Q: What does DFT-PBEsol give for the band of the bend of OH bonded to Si (mixed with the Si-O stretch of OH bonded to Si; motion of the slab's own bonds; the 2nd highest in wavenumber of 3 such; one mode per cell) at the reacting site before the step B-O-H* + HfCl4 → B-O-HfCl3* + HCl (earlier: BCl3 binds at O-H and loses Cl as HCl, then H2O replaces the grafted group's Cl with OH, releasing HCl (twice)) on α-cristobalite SiO2(101) with 4.9 single silanols per nm² (1.6 nm² cell) (remark: not checked against measurements; rough, from few k-points)?
A: The IR intensity per cell summed over both in-plane directions is 50 km/mol.

Task: estimate the optB88-vdW//rev-vdW-DF2 result for Co(EtCp)2 adsorbed on Si-terminated CoSi2(111) precovered with 4.0 CH3 per nm² (surface cell area 1.49 nm²) (remark: the same calculation in rev-vdW-DF2 missed its lab check on clean surfaces; includes a transfer of charge that depends on the cell, and is probably overstated).
Answer: energy of adsorption (negative = exothermic) -1.52 eV and coverage-induced change in adsorption energy from the clean surface (positive if weaker) 0.42 eV